Computed values

Formula & Case & Method & Remark & Result \\
\hline
reaction Ir(cod)* + O* → Ir(cyclo[CCH2CH2CHCHCH2CH2CH])* + OH* on Ir(111) & cod: 1,5-cyclooctadiene & RPBE//rev-vdW-DF2 & this method puts whole depositions too far uphill & ΔE$_{r}$ (each adsorbed species calculated separately) 0.51 eV \\
F–P bond scission of PF* to F* + P* over the Si termination of Mo$_{3}$Si(110) & - & r²SCAN+rVV10//rev-vdW-DF2 & not checked against measurements & ΔE$_{r}$ (each adsorbed species calculated separately) -1.39 eV \\
bare Ru(0001) & reaction MoO2Cl2 → MoOCl* + O* + Cl* (in which further bonds part too), 1.01 nm² cell & optB88-vdW//r²SCAN+rVV10 & not checked against measurements; other bonds change too & ΔE$_{rxn}$ (separated reactants → adsorbed products) -3.03 eV \\
the reaction H2* + Br* → HBr* + H* on Mo(110) precovered with 6.2 Br per nm² & 1.12 nm² cell & optB88-vdW//rev-vdW-DF2 & not checked against measurements & ΔE$_{r}$ (each adsorbed species calculated separately) 1.29 eV \\